DFT results

At the RPBE//rev-vdW-DF2 level, N$_2$H$_4$* dissociation to NH$_2$NH* + H* on (CH$_3$)$_3$CN/Mo(110) with 2.9 (CH$_3$)$_3$CN species/nm² (1.75 nm² cell) (remark: the clean surface's cell may differ in width) shows an energy of the transition state less that on the clean surface, both relative to the gas of 0.80 eV. According to optB88-vdW//rev-vdW-DF2, the cleavage of H$_2$O* into OH* and H* on the (0001) face of ruthenium predosed with 3.1 Me-amd per square nanometre (1.59 nm² cell, Me-amd: N,N'-dimethylacetamidinate) (remark: the same calculation in rev-vdW-DF2 missed its lab check on clean surfaces' barriers; the clean surface's cell may differ in width) has an energy of the transition state less that on the clean surface, both relative to the gas of -0.25 eV.